Crystal; Space group; Case; Functional; Result
ordered W0.5Mo0.5SSe; -; atomically thin sheet, +1.6% biaxial strain in its plane; PET-OMAD-S (machine-learned potential); "energy relative to the unstrained cell 7.559 meV/atom; mean in-plane stress, positive in tension 2.470 N/m"
TaWMo2Si8; Cmm2; at 1.5 GPa; SevenNet-l3i5 (machine-learned potential); volume 13.8 Å³/atom
Al7N2P3As2; Imm2; -; GFN1-xTB (tight binding); lowest optical phonon at the zone centre (negative if imaginary) 47.18 cm⁻¹
ordered Ge0.9Si0.1; R3m; -1.5% biaxial strain in the (0001) plane; SevenNet-0 (machine-learned potential); volume 23.0 Å³/atom
K2WCl6; Fm-3m; at 1 GPa; DFT (r2SCAN); computed band gap 0.00 eV
CdTeMoO6; P-421m; -1% biaxial strain in the (001) plane; PET-MAD-S 1.6+D3(BJ) (machine-learned potential); "energy relative to the unstrained cell 1.646 meV/atom; mean in-plane stress, positive in tension -1.944 GPa"
B2 CoAl; Pm-3m; -; DFT-PBE; volume 11.6 Å³/atom
HgAs2O6; P-31m; -; PET-OMat-S (machine-learned potential); lowest optical phonon at the zone centre (negative if imaginary) 95.11 cm⁻¹